Relaxed structures from a DFT study of N on O's site near the interface of amorphous Al2O3 on amorphous InGaZnO4

They can include metastable forms and reference structures, such as a clean host or a free molecule. Learned potentials proposed many of the starting structures, and made any amorphous part.

A periodic cell (Al52Ga20In20NO157Zn20, charge +5), relaxed in r2SCAN:
270
Lattice="11 0 0 0 11 0 0 0 25.6374" pbc="T T T"
O 0.172 2.702 0.008
O 0.272 10.055 0.141
In 2.28 3.671 0.231
Ga 9.247 3.244 0.284
O 7.544 9.248 0.258
In 3.753 8.089 0.467
Zn 3.567 0.708 0.715
Zn 6.373 10.66 0.747
O 3.663 5.733 0.879
O 1.656 7.933 0.897
In 9.418 9.038 1.095
O 8.892 4.922 1.214
In 0.313 6.3 1.178
Ga 7.053 4.891 1.308
O 6.107 3.279 1.451
O 3.129 2.356 1.649
O 3.548 9.908 1.63
Zn 1.581 9.848 1.789
O 0.697 0.798 1.869
O 9.432 2.308 1.921
N 4.132 5.827 2.007
O 1.09 4.575 2.081
Zn 0.321 2.763 2.188
O 4.406 7.042 2.342
O 5.878 0.248 2.467
O 9.904 7.35 2.536
O 8.987 10.357 2.639
Ga 6.101 2.026 2.717
O 6.727 5.619 3.005
Ga 10.516 0.213 3.184
Zn 8.866 5.772 3.287
Ga 2.98 2.057 3.453
O 0.606 9.628 3.498
O 1.394 6.744 3.588
In 4.48 10.07 3.627
Zn 8.994 2.697 3.732
O 4.748 2.59 3.896
Ga 1.508 4.874 3.907
O 6.26 9.041 3.851
O 7.347 1.867 4.046
O 1.485 2.944 4.033
Ga 0.002 7.91 3.974
Zn 5.257 4.549 4.073
O 2.983 0.387 4.175
In 7.573 10.688 4.256
O 9.632 4.358 4.397
O 3.387 5.037 4.521
Zn 3.143 6.96 4.47
In 6.406 7.178 4.555
O 10.255 1.27 4.661
O 3.348 8.754 4.941
Zn 1.808 10.046 5.013
O 8.26 6.689 5.178
Ga 5.72 2.198 5.589
Zn 0.177 2.917 5.593
O 6.348 3.99 5.619
O 6.121 0.392 5.709
O 8.842 10.01 5.75
O 1.032 4.904 5.787
O 10.838 8.007 5.753
O 5.073 6.671 6.059
In 8.585 4.729 6.176
In 2.859 4.042 6.442
O 4.089 2.27 6.549
O 1.04 10.63 6.679
In 9.975 0.485 6.762
Zn 0.455 6.447 6.789
In 8.904 8.136 6.777
O 9.666 2.72 6.978
In 4.041 8.208 7.019
Zn 2.743 0.843 7.085
O 1.482 2.515 7.081
Zn 5.764 5.273 7.432
O 4.12 10.271 7.353
O 9.654 6.13 7.504
O 1.952 7.596 7.536
O 7.014 8.644 7.714
In 6.417 10.711 7.675
Ga 0.951 9.18 7.848
O 7.5 4.442 7.923
O 4.066 4.455 8.045
O 8.424 0.383 8.229
O 6.062 1.813 8.44
O 10.226 8.846 8.437
Ga 4.402 2.634 8.536
In 8.067 2.524 8.557
In 0.273 3.031 8.746
O 10.933 0.949 9.057
O 3.319 1.112 9.076
Zn 8.669 5.459 9.141
O 4.241 8.241 9.129
O 5.928 6.07 9.274
Ga 3.873 10.131 9.278
O 1.955 9.668 9.36
Zn 2.277 7.504 9.588
O 9.525 3.741 9.689
In 6.365 8.092 9.67
O 5.719 10.364 9.781
Zn 1.577 0.488 9.961
O 1.709 3.833 9.983
Ga 10.037 7.864 10.049
In 9.385 0.139 10.241
O 8.347 7.046 10.209
Ga 4.713 5.222 10.33
O 0.505 6.834 10.323
O 4.574 3.334 10.364
Zn 6.017 1.255 10.492
O 7.91 1.659 10.553
O 3.191 6.292 10.771
Ga 2.909 2.925 11.162
O 9.715 9.318 11.162
O 2.109 1.34 11.565
In 1.2 5.226 11.583
In 9.133 2.914 11.714
O 3.397 9.35 11.726
Ga 4.209 7.47 11.925
O 5.885 8.443 11.944
O 5.423 5.888 12.017
Zn 7.514 6.314 11.972
O 10.074 0.927 12.136
O 5.168 1.19 12.206
O 0.03 3.447 12.332
O 8.163 4.598 12.424
Zn 4.997 10.297 12.351
O 2.796 4.097 12.561
Ga 0.769 1.307 12.806
Ga 9.752 8.967 12.968
O 8.28 7.77 13.207
Ga 2.23 9.146 13.182
O 0.486 8.284 13.301
Zn 4.341 4.815 13.368
O 3.175 7.398 13.425
O 0.421 5.56 13.54
Ga 5.943 1.974 13.634
O 7.83 2.146 13.684
Ga 6.654 8.438 13.745
O 1.412 10.771 13.718
O 5.864 3.774 13.959
Al 7.681 4.071 14.038
O 6.238 10.198 14.043
Al 10.942 3.936 14.094
O 0.39 2.13 14.43
O 9.443 10.044 14.431
Al 0.57 6.97 14.497
In 9.335 1.144 14.822
O 9.303 3.818 14.889
O 7.352 5.6 15.006
O 2.948 9.256 15.075
Al 3.519 7.514 15.224
O 5.636 7.62 15.184
O 4.019 5.674 15.256
O 5.307 1.463 15.354
O 10.147 7.276 15.483
Al 1.726 10.472 15.454
O 1.868 6.743 15.636
Al 6.189 10.959 15.632
O 2.939 3.32 15.751
Al 5.707 5.715 15.779
O 0.591 4.199 15.875
Al 8.608 6.5 15.914
Al 9.72 9.014 15.862
Al 2.337 4.996 15.954
Al 1.246 2.457 16.101
O 7.827 0.356 16.229
O 8.107 8.256 16.23
O 2.073 0.927 16.313
O 0.295 9.743 16.326
Al 4.497 2.743 16.367
O 10.373 1.926 16.698
Al 9.671 3.638 16.707
O 5.616 4.124 16.749
Al 6.444 8.229 16.836
O 5.487 9.791 16.75
O 8.848 5.232 17.161
O 3.815 7.696 17.183
O 7.979 2.926 17.298
O 6.506 6.413 17.364
Al 7.145 4.444 17.603
O 2.235 5.23 17.731
Al 4.058 9.361 17.656
Al 7.869 1.256 17.75
O 2.59 10.157 17.839
O 4.142 1.921 17.899
Al 0.817 9.644 18.044
O 1.441 2.594 18.056
Al 2.529 6.895 18.125
Al 2.499 1.026 18.154
O 1.14 7.914 18.417
O 6.405 0.691 18.587
Al 10.762 1.847 18.642
O 10.273 3.667 18.55
O 6.764 8.57 18.612
O 10.073 9.207 18.64
Al 1.138 4.274 18.76
O 0.736 0.261 18.87
O 9.157 0.911 18.91
Al 7.168 6.86 19.07
O 8.909 6.824 19.195
Al 10.551 7.539 19.251
O 7.315 4.842 19.354
Al 9.334 5.052 19.353
Al 4.951 1.584 19.455
O 0.157 5.713 19.537
O 4.605 9.4 19.468
Al 6.352 10.138 19.49
O 3.402 6.688 19.696
Al 9.342 10.357 19.74
O 3.286 0.856 19.95
O 2.166 4.14 20.254
Al 4.625 7.767 20.32
O 5.96 6.63 20.398
O 0.422 2.03 20.478
O 5.768 2.931 20.465
O 7.799 9.957 20.53
Al 0.875 0.289 20.737
Al 6.039 4.798 20.83
O 5.599 0.344 20.868
O 1.939 9.772 20.865
Al 2.906 5.56 20.983
O 10.76 7.753 20.979
Al 3.699 10.363 20.954
O 9.409 4.862 21.128
O 10.26 10.602 21.184
Al 1.4 3.07 21.443
Al 10.986 5.926 21.455
Al 6.472 1.773 21.685
Al 1.274 8.324 21.707
O 3.985 8.572 21.725
O 4.338 4.821 21.818
O 1.791 6.607 21.824
O 8.099 2.407 22.2
Al 7.615 9.794 22.257
Al 8.553 4.123 22.441
O 0.647 4.308 22.375
O 2.708 2.505 22.541
O 6.928 4.948 22.451
O 1.011 0.489 22.568
O 6.308 8.822 22.777
Al 10.529 10.432 22.949
O 3.887 10.921 22.876
Al 4.139 3.432 22.968
O 7.116 0.322 23.138
O 5.46 2.218 23.105
O 10.322 6.298 23.12
O 0.535 8.932 23.248
O 9.027 9.268 23.161
Al 2.464 0.915 23.327
Al 4.419 8.748 23.409
Al 5.374 0.414 23.834
Al 8.41 1.506 23.752
Al 9.475 7.639 23.777
Al 10.955 4.824 23.875
Al 6.517 5.941 23.915
O 9.398 3.978 24.031
O 9.922 0.684 24.174
O 7.827 7.091 24.214
O 2.848 8.604 24.333
O 5.274 7.246 24.434
Al 6.698 8.485 24.526
O 4.087 3.588 24.73
O 5.277 9.754 24.772
Al 1.07 8.627 24.916
O 2.116 0.961 25.03
O 7.698 2.318 25.138
O 1.092 5.248 25.121
O 6.432 4.768 25.193
Al 5.848 2.961 25.291
O 10.353 7.712 25.35
O 5.306 1.183 25.456
Al 0.359 0.887 25.588

A periodic cell (Al52Ga20In20NO157Zn20, charge +5), relaxed in r2SCAN:
270
Lattice="11 0 0 0 11 0 0 0 25.6374" pbc="T T T"
O 10.933 2.67 0.137
O 0.171 10.075 0.076
O 7.481 9.18 0.24
In 2.298 3.733 0.289
Ga 9.128 3.01 0.635
Zn 3.6 0.796 0.699
In 3.59 8.375 0.709
O 3.442 5.811 0.843
Zn 6.453 10.636 0.856
O 1.513 8.071 1.035
In 9.383 9.008 1.048
In 0.318 6.309 1.177
O 8.739 4.726 1.317
Ga 6.867 4.779 1.292
O 6.088 3.086 1.357
N 4.49 5.84 1.472
O 3.041 2.357 1.717
O 4.905 7.028 1.741
O 0.629 0.792 1.838
O 3.42 10.123 1.837
Zn 1.458 9.981 1.876
O 1.054 4.584 2.086
Zn 0.378 2.742 2.239
O 9.44 2.141 2.279
O 5.887 0.241 2.54
O 9.811 7.296 2.489
O 8.838 10.344 2.561
Ga 6.082 2.026 2.796
Ga 10.288 0.37 3.074
O 6.707 5.478 3.051
Zn 8.807 5.663 3.217
Ga 2.953 2.074 3.531
O 0.377 9.68 3.494
O 1.308 6.782 3.565
O 6.129 8.957 3.79
O 4.721 2.598 3.924
Ga 1.482 4.919 3.893
Ga 10.88 7.924 3.93
In 4.463 10.226 3.932
Zn 8.921 2.696 4.05
O 1.449 2.996 4.066
Zn 5.23 4.521 4.133
O 7.263 1.863 4.22
In 7.471 10.597 4.203
O 2.849 0.462 4.379
O 3.38 5.127 4.374
O 9.643 4.396 4.458
Zn 3.048 7.01 4.474
In 6.348 7.116 4.518
O 10.241 1.229 4.723
O 3.216 8.78 4.972
Zn 1.604 10.034 4.965
O 8.202 6.72 5.205
O 5.847 0.219 5.521
Zn 0.147 2.941 5.608
Ga 5.736 2.167 5.727
O 6.304 4.037 5.679
O 10.768 8.044 5.723
O 1.074 5.001 5.784
O 8.647 10.048 5.816
O 5.014 6.694 6.071
In 8.548 4.802 6.206
O 3.962 2.308 6.445
In 2.825 4.097 6.447
O 0.974 10.64 6.696
In 9.927 0.482 6.758
Zn 0.432 6.514 6.784
In 8.862 8.148 6.787
Zn 2.68 0.855 6.947
O 9.599 2.733 6.951
In 3.989 8.218 7.037
O 1.423 2.572 7.08
O 4.069 10.284 7.313
Zn 5.751 5.282 7.407
O 9.652 6.167 7.523
O 1.921 7.63 7.573
In 6.41 10.69 7.568
O 6.112 1.911 7.762
O 6.996 8.653 7.767
Ga 0.931 9.219 7.885
O 4.067 4.433 8.043
O 7.5 4.49 7.971
O 8.389 0.38 8.246
Ga 4.432 2.593 8.407
In 8.036 2.539 8.504
O 10.205 8.859 8.451
In 0.272 3.042 8.761
O 3.3 1.163 9.004
O 10.892 0.965 9.05
Zn 8.696 5.469 9.165
O 5.883 6.092 9.239
O 4.262 8.335 9.158
Ga 3.874 10.225 9.226
O 1.959 9.702 9.374
Zn 2.284 7.561 9.629
O 9.531 3.739 9.685
In 6.356 8.08 9.692
O 5.681 10.608 9.696
Zn 1.543 0.515 9.927
O 1.756 3.818 9.968
Ga 10.041 7.873 10.064
In 9.326 0.15 10.218
O 8.349 7.048 10.228
O 4.697 3.223 10.275
Ga 4.731 5.182 10.304
O 0.519 6.852 10.353
O 7.813 1.736 10.501
Zn 5.962 1.306 10.668
O 3.218 6.288 10.738
Ga 2.977 2.873 11.093
O 9.712 9.339 11.165
O 2.119 1.325 11.533
In 1.26 5.206 11.572
In 9.14 2.927 11.69
O 3.388 9.335 11.752
Ga 4.223 7.464 11.911
O 5.886 8.477 11.921
O 5.454 5.881 11.98
Zn 7.531 6.31 11.983
O 10.054 0.959 12.073
O 5.082 1.209 12.342
O 0.056 3.438 12.319
O 8.2 4.603 12.443
O 2.906 4.076 12.468
Zn 4.911 10.308 12.468
Ga 0.765 1.312 12.772
Ga 9.756 8.969 12.967
O 8.281 7.78 13.2
Ga 2.208 9.114 13.178
O 0.478 8.255 13.305
Zn 4.378 4.831 13.373
O 3.199 7.353 13.416
O 0.5 5.53 13.542
Ga 5.952 1.996 13.717
O 7.842 2.139 13.703
Ga 6.662 8.452 13.741
O 1.388 10.76 13.687
O 5.903 3.801 13.983
Al 10.977 3.918 14.089
Al 7.722 4.073 14.057
O 6.232 10.207 14.069
O 0.423 2.121 14.413
O 9.457 10.048 14.431
Al 0.587 6.944 14.507
In 9.349 1.145 14.86
O 9.341 3.8 14.896
O 7.401 5.591 15.041
O 2.953 9.249 15.024
Al 3.546 7.515 15.22
O 5.668 7.624 15.18
O 4.056 5.673 15.256
O 5.341 1.471 15.424
Al 1.744 10.475 15.423
O 10.165 7.259 15.495
O 1.897 6.74 15.637
Al 6.21 10.957 15.672
O 2.982 3.312 15.751
Al 5.743 5.717 15.791
O 0.632 4.185 15.871
Al 2.38 4.992 15.948
Al 9.752 9.012 15.859
Al 8.625 6.507 15.972
Al 1.289 2.443 16.097
O 8.141 8.271 16.242
O 7.848 0.346 16.264
O 2.12 0.914 16.295
O 0.327 9.742 16.314
Al 4.516 2.741 16.428
O 10.418 1.902 16.687
Al 9.718 3.609 16.707
O 5.637 4.129 16.775
O 5.507 9.785 16.775
Al 6.484 8.244 16.858
O 8.899 5.208 17.197
O 3.847 7.702 17.185
O 8.016 2.906 17.305
O 6.559 6.433 17.357
Al 7.169 4.414 17.621
O 2.315 5.223 17.718
Al 4.109 9.347 17.728
Al 7.892 1.241 17.796
O 2.643 10.152 17.835
O 4.169 1.904 17.952
O 1.493 2.583 18.041
Al 0.86 9.65 18.032
Al 2.559 6.895 18.125
Al 2.534 1.006 18.159
O 1.182 7.932 18.405
O 10.343 3.652 18.519
O 6.435 0.682 18.649
O 6.809 8.589 18.637
Al 10.816 1.838 18.663
Al 1.2 4.272 18.733
O 10.12 9.224 18.653
O 0.802 0.26 18.857
O 9.211 0.904 18.92
O 8.946 6.847 19.14
Al 7.198 6.864 19.084
Al 9.426 5.092 19.217
Al 10.593 7.553 19.24
O 7.311 4.848 19.345
O 0.233 5.746 19.446
Al 4.957 1.571 19.531
O 4.646 9.388 19.534
Al 6.396 10.139 19.565
O 3.419 6.708 19.707
Al 9.392 10.36 19.775
O 3.271 0.831 20.008
O 2.207 4.151 20.236
O 5.99 6.645 20.404
Al 4.645 7.759 20.364
O 0.491 2.021 20.472
O 5.724 2.921 20.515
O 7.849 9.972 20.607
Al 1.015 0.282 20.723
Al 6.032 4.778 20.801
O 5.587 0.339 20.933
O 2.028 9.712 20.883
O 9.529 4.866 20.972
Al 2.924 5.569 20.983
O 10.761 7.719 20.983
Al 3.772 10.367 21.068
O 10.38 10.592 21.171
Al 1.475 3.063 21.432
Al 0.025 5.897 21.442
Al 1.266 8.318 21.701
Al 6.462 1.797 21.822
O 4.358 4.889 21.836
O 1.807 6.612 21.826
O 4.102 8.531 21.83
O 8.159 2.383 21.964
Al 8.608 4.073 22.166
O 7.052 4.946 22.303
O 0.712 4.299 22.366
Al 7.727 9.986 22.36
O 1.152 0.483 22.547
O 2.808 2.543 22.523
Al 10.623 10.467 22.938
O 3.942 10.953 22.938
Al 4.174 3.532 23.032
O 7.173 0.526 23.139
O 10.254 6.195 23.102
O 6.312 9.264 23.067
O 5.665 2.602 23.221
O 0.566 8.929 23.244
O 9.104 9.299 23.174
Al 2.56 0.987 23.362
Al 4.226 8.274 23.544
Al 8.652 1.846 23.671
O 9.39 3.681 23.726
Al 9.495 7.626 23.711
Al 10.863 4.681 23.841
Al 6.649 5.796 23.805
Al 5.505 10.834 23.842
O 10.026 0.77 24.067
O 5.354 6.995 24.075
O 7.846 7.074 24.149
O 2.71 8.258 24.435
Al 6.615 8.322 24.573
O 4.028 3.519 24.804
Al 0.979 8.596 24.947
O 2.08 1.061 25.046
O 5.017 9.321 24.998
Al 5.919 2.779 25.111
O 6.48 4.655 25.115
O 0.953 5.146 25.132
O 7.805 2.215 25.21
O 5.367 0.92 25.321
O 10.344 7.668 25.314
Al 0.312 0.904 25.531

A periodic cell (Al52Ga20In20NO157Zn20, charge +5), relaxed in r2SCAN:
270
Lattice="11 0 0 0 11 0 0 0 25.6374" pbc="T T T"
O 10.973 2.677 0.131
O 0.223 10.062 0.075
O 7.506 9.171 0.249
In 2.282 3.676 0.262
Ga 9.161 3.015 0.621
Zn 3.623 0.785 0.718
In 3.632 8.346 0.723
O 3.713 5.931 0.787
Zn 6.473 10.624 0.872
O 1.546 8.02 1.028
In 9.409 9.008 1.049
Ga 6.926 4.787 1.244
In 0.312 6.285 1.186
O 6.081 3.127 1.346
O 8.784 4.739 1.303
O 3.055 2.352 1.72
O 0.642 0.79 1.831
O 3.425 10.113 1.829
Zn 1.471 9.96 1.866
N 4.035 5.892 1.964
O 1.121 4.589 2.09
Zn 0.391 2.752 2.25
O 9.461 2.149 2.262
O 5.864 0.277 2.519
O 4.239 7.071 2.469
O 9.812 7.31 2.479
O 8.842 10.359 2.542
Ga 6.065 2.06 2.781
O 6.616 5.57 2.931
Ga 10.299 0.371 3.064
Zn 8.759 5.723 3.228
Ga 2.942 2.088 3.537
O 0.382 9.676 3.481
O 1.274 6.761 3.599
O 6.137 8.996 3.744
O 4.707 2.624 3.919
Ga 1.449 4.91 3.945
Ga 10.869 7.928 3.934
In 4.456 10.242 3.929
Zn 8.927 2.701 4.03
O 1.415 2.982 4.065
Zn 5.163 4.558 4.119
O 7.258 1.885 4.194
In 7.468 10.633 4.184
O 2.843 0.477 4.382
O 9.598 4.42 4.42
Zn 3.06 7.03 4.403
O 3.314 5.096 4.546
In 6.31 7.155 4.487
O 10.225 1.225 4.714
O 3.208 8.799 4.976
Zn 1.602 10.042 4.963
O 8.175 6.727 5.138
O 5.837 0.245 5.503
Zn 0.143 2.923 5.633
O 6.293 4.07 5.632
Ga 5.719 2.196 5.713
O 10.739 8.056 5.723
O 0.972 4.946 5.827
O 8.618 10.059 5.806
O 5.028 6.723 6.065
In 8.519 4.808 6.175
O 3.957 2.336 6.455
In 2.792 4.123 6.497
O 0.958 10.642 6.691
In 9.912 0.476 6.752
Zn 0.396 6.516 6.775
In 8.834 8.156 6.771
Zn 2.684 0.861 6.942
O 9.59 2.722 6.942
In 3.957 8.226 7.016
O 1.425 2.553 7.101
O 4.066 10.295 7.303
Zn 5.741 5.305 7.387
O 9.596 6.186 7.497
In 6.402 10.698 7.547
O 1.896 7.623 7.563
O 6.112 1.917 7.745
O 6.983 8.661 7.752
O 7.48 4.479 7.942
Ga 0.912 9.217 7.877
O 4.073 4.45 8.072
O 8.381 0.376 8.245
Ga 4.435 2.594 8.404
O 10.189 8.859 8.445
In 8.032 2.537 8.495
In 0.259 3.038 8.768
O 3.305 1.162 9.01
O 10.882 0.965 9.062
Zn 8.652 5.476 9.142
O 4.25 8.334 9.138
O 5.897 6.1 9.229
Ga 3.871 10.226 9.214
O 1.953 9.701 9.36
Zn 2.273 7.565 9.62
O 9.514 3.752 9.672
In 6.345 8.094 9.679
O 5.682 10.6 9.687
Zn 1.542 0.512 9.919
O 1.754 3.816 9.96
Ga 10.031 7.87 10.056
In 9.316 0.147 10.221
O 8.338 7.053 10.22
O 4.7 3.215 10.273
Ga 4.72 5.181 10.265
O 0.51 6.849 10.345
O 7.808 1.736 10.496
Zn 5.956 1.302 10.661
O 3.213 6.287 10.722
Ga 2.976 2.868 11.086
O 9.713 9.335 11.162
O 2.114 1.322 11.527
In 1.259 5.205 11.564
In 9.135 2.931 11.68
O 3.386 9.328 11.744
Ga 4.222 7.454 11.901
O 5.883 8.473 11.916
O 5.447 5.873 11.958
Zn 7.519 6.304 11.967
O 10.045 0.959 12.081
O 5.082 1.201 12.34
O 0.05 3.44 12.308
O 8.197 4.603 12.44
O 2.903 4.071 12.461
Zn 4.911 10.3 12.461
Ga 0.763 1.304 12.766
Ga 9.757 8.958 12.963
O 8.281 7.771 13.195
Ga 2.209 9.108 13.171
O 0.481 8.248 13.3
Zn 4.382 4.826 13.356
O 3.202 7.347 13.41
O 0.513 5.523 13.541
Ga 5.95 1.993 13.713
O 7.839 2.136 13.701
Ga 6.664 8.446 13.733
O 1.389 10.753 13.683
O 5.902 3.799 13.981
Al 10.982 3.912 14.082
Al 7.724 4.067 14.053
O 6.237 10.2 14.064
O 0.432 2.119 14.406
O 9.463 10.041 14.425
Al 0.595 6.939 14.503
In 9.353 1.141 14.848
O 9.347 3.792 14.89
O 7.406 5.581 15.042
O 2.956 9.242 15.019
O 4.06 5.666 15.249
Al 3.552 7.509 15.214
O 5.673 7.616 15.175
O 5.347 1.465 15.421
Al 1.748 10.469 15.418
O 10.171 7.253 15.489
O 1.903 6.735 15.636
Al 6.219 10.951 15.666
O 2.987 3.304 15.751
Al 5.747 5.707 15.786
O 0.636 4.178 15.871
Al 2.386 4.985 15.943
Al 9.758 9.006 15.852
Al 8.633 6.499 15.966
Al 1.295 2.435 16.092
O 8.149 8.263 16.24
O 7.856 0.341 16.259
O 2.125 0.905 16.294
O 0.332 9.736 16.313
Al 4.522 2.734 16.427
O 10.427 1.894 16.683
Al 9.73 3.603 16.701
O 5.644 4.122 16.774
O 5.517 9.78 16.771
Al 6.491 8.237 16.852
O 8.911 5.202 17.192
O 3.856 7.697 17.179
O 8.027 2.9 17.302
O 6.567 6.426 17.354
Al 7.18 4.409 17.613
O 2.325 5.217 17.714
Al 4.118 9.343 17.722
Al 7.904 1.235 17.793
O 2.65 10.146 17.836
O 4.178 1.895 17.952
O 1.501 2.574 18.041
Al 0.866 9.645 18.03
Al 2.568 6.89 18.118
Al 2.542 0.998 18.158
O 1.19 7.927 18.402
O 10.354 3.644 18.517
O 6.447 0.676 18.65
O 6.821 8.583 18.633
Al 10.827 1.831 18.663
Al 1.211 4.266 18.728
O 10.13 9.219 18.659
O 0.812 0.252 18.863
O 9.221 0.898 18.922
O 8.957 6.839 19.138
Al 7.21 6.858 19.077
Al 9.435 5.084 19.214
Al 10.603 7.547 19.238
O 7.325 4.841 19.339
O 0.244 5.74 19.443
Al 4.968 1.563 19.529
O 4.659 9.385 19.527
Al 6.409 10.131 19.56
O 3.431 6.705 19.7
Al 9.405 10.356 19.781
O 3.285 0.822 20.012
O 2.22 4.146 20.23
O 6.002 6.638 20.397
Al 4.659 7.754 20.355
O 0.505 2.01 20.479
O 5.739 2.914 20.511
O 7.858 9.965 20.609
Al 1.027 0.273 20.731
Al 6.048 4.772 20.791
O 5.601 0.334 20.937
O 2.041 9.704 20.892
O 9.546 4.856 20.97
Al 2.939 5.565 20.975
O 10.771 7.711 20.982
Al 3.789 10.357 21.069
O 10.391 10.587 21.18
Al 1.493 3.058 21.426
Al 0.04 5.889 21.436
Al 1.275 8.308 21.703
Al 6.477 1.797 21.819
O 4.373 4.883 21.829
O 1.822 6.606 21.821
O 4.129 8.532 21.823
O 8.175 2.379 21.968
Al 8.628 4.068 22.167
O 7.071 4.942 22.29
O 0.732 4.293 22.364
Al 7.734 9.988 22.361
O 2.823 2.532 22.517
O 1.168 0.462 22.563
Al 10.635 10.457 22.949
Al 4.184 3.531 23.027
O 3.959 10.938 22.956
O 7.193 0.529 23.145
O 10.274 6.189 23.099
O 6.313 9.28 23.083
O 5.674 2.597 23.218
O 0.559 8.898 23.249
O 9.109 9.305 23.179
Al 2.578 0.981 23.366
Al 4.259 8.295 23.542
Al 8.665 1.839 23.676
O 9.413 3.676 23.729
Al 9.531 7.632 23.704
Al 10.886 4.681 23.838
Al 6.671 5.806 23.781
Al 5.527 10.85 23.854
O 10.041 0.763 24.086
O 5.383 7.005 24.059
O 7.874 7.077 24.132
O 2.744 8.284 24.433
Al 6.647 8.322 24.572
O 4.034 3.523 24.799
Al 1.012 8.572 24.951
O 5.055 9.302 25.042
O 2.104 1.093 25.051
Al 5.923 2.788 25.108
O 6.5 4.66 25.087
O 0.979 5.145 25.13
O 7.82 2.225 25.214
O 5.384 0.925 25.326
O 10.361 7.662 25.317
Al 0.338 0.899 25.539
